Computed values

| Formula | Symmetry | Method | Result |
|---|---|---|---|
| SrCu2Se2O6Cl2 | P2_1, monoclinic | r2SCAN+U | n(Cu 3d) per atom summed over filled states 9.2; copper 3d band centre (filled states only, valence band top at zero) -3.21 eV; n(Se 4p) per atom summed over filled states 2.1; selenium 4p band centre (filled states only, valence band top at zero) -4.80 eV; n(Cl 3p) per atom summed over filled states 5.7; chlorine 3p band centre (filled states only, valence band top at zero) -1.19 eV |
| Sr2PdAu3Zn4 | P-4m2 | r2SCAN | Sr 4d partial density of states at the Fermi level per eV per Sr atom 0.54; Pd 4d partial density of states at the Fermi level per eV per Pd atom 0.19; Au 5d partial density of states at the Fermi level per eV per Au atom 0.064; Zn 3d partial density of states at the Fermi level per eV per Zn atom 0.006 |
| AgAu5Bi | P4/mmm | r2SCAN | resistivity–mean free path product along the worst axis 13.1 ×10⁻¹⁶ Ω m² |
| C13H17N3O4 | P-1, triclinic | r2SCAN+rVV10 | average Bader charge of C 0.53 e; average Bader charge of H 0.11 e; average Bader charge of O -1.25 e; average Bader charge of N -1.22 e |
| In3Ni2La3 | P-62m, hexagonal | r2SCAN | average Bader charge of La 1.28 e; average Bader charge of Ni -1.02 e; average Bader charge of In -0.60 e |
| IrCeH3 | Cmcm, orthorhombic | r2SCAN | computed band gap in the presence of spin-orbit coupling 0.00 eV |
| InTlF3 | I4/mmm, tetragonal | r2SCAN | E_f -2.32 eV/atom |
| Cr3MnLi2O8 | C2/m, monoclinic | r2SCAN+U | volume per atom 9.8 Å³/atom |